First-principles data

Within optB88-vdW//rev-vdW-DF2, the decomposition of surface-bound NH$_2$NH to surface-bound NHNH and H on Rh(111) with 11.9 coadsorbed F atoms per nm² (1.01 nm² cell) (remark: the same calculation in rev-vdW-DF2 missed its lab check on clean surfaces' barriers; the barrier may be too high, as the path starts above the reactants' lowest state) is found to have an activation barrier from the adsorbed reactant of 2.93 eV, a reverse activation barrier from the separately adsorbed products of 1.60 eV and an energy of the transition state less that on the clean surface, both relative to the gas of 0.99 eV.
Within rev-vdW-DF2, the reaction Si(CH3)2(N(C(CH3)(NCH3))(CH3))* → Si(CH3)(N(C(CH3)(NCH3))(CH3))* + CH3* on Ir(111) (remark: this method missed its lab check; only an estimate, as no saddle converged) is found to have an activation barrier from the adsorbed reactant of 0.44 eV.
the formation of Ru(CH$_3$C(O)CHC(CH$_2$)O)(acac)* and H* from Ru(acac)2* on Ru(10$\bar{1}$1) (acac: acetylacetonate) was studied in optB88-vdW//rev-vdW-DF2 (remark: the same calculation in rev-vdW-DF2 missed its lab check), where its activation barrier from the adsorbed reactant equals 0.16 eV.
Within optB88-vdW//rev-vdW-DF2, the reaction Ti(Cp)* → Ti(cyclo[CCHCHCHCH])* + H* on Al-terminated γ-TiAl(110) (remark: the same calculation in rev-vdW-DF2 missed its lab check) is found to have an activation barrier from the adsorbed reactant of 1.80 eV.
the reaction CH3CCCCH2* → CH3CCCCH* + H* on Mo(110) was studied in rev-vdW-DF2 (remark: this method missed its lab check), where its activation barrier from the adsorbed reactant equals 0.41 eV.
the reaction Al(CH3CH(CH2)CH3)2(CH3)* → Al(CH3CH(CH2)CH3)2* + CH3* on Al-terminated Al3Ta(110) was studied in RPBE//rev-vdW-DF2 (remark: a bond is so stretched that an adsorbate may be little more than its pieces), where its activation barrier from the adsorbed reactant equals 0.41 eV.
the reaction CH2OH* → CH2* + OH* on Si-terminated C54-TiSi2(111) was studied in rev-vdW-DF2 (remark: this method missed its lab check), where its activation barrier from the adsorbed reactant equals 0.72 eV.
Within rev-vdW-DF2, the reaction cyclo[CH2CHCHCHCHCH]* → C6H6* + H* on Mo/N-terminated β-Mo2N(001) (remark: this method missed its lab check) is found to have an activation barrier from the adsorbed reactant of 0.22 eV.
Within r²SCAN+rVV10//rev-vdW-DF2, W(CH$_3$)Br(ads) → W(CH$_3$)(ads) + Br(ads) on the W(110) surface (remark: the same calculation in rev-vdW-DF2 missed its lab check) is found to have an activation barrier from the adsorbed reactant of 0.50 eV.